Calculated properties

With PET-OMat-S (machine-learned potential), we obtain for Al₃PdZr₂ in R3̄m (remark: without LO-TO splitting) a highest zone-center phonon of 440 cm-1.

With GGA-PBEsol, we obtain for Ti2Sn in P63/mmc (+3% biaxial strain in the (0001) plane) (remark: without LO-TO splitting) a highest zone-center phonon of 297 cm-1.